Calculated properties

Task: estimate the GGA-PBEsol result for ordered In₀.₅Ga₀.₅As (Cm, monoclinic) (+0.8% uniaxial strain along [010]).
Answer: longest distance from As to its first shell of neighbours 2.637 Å and mean transverse strain -0.213 %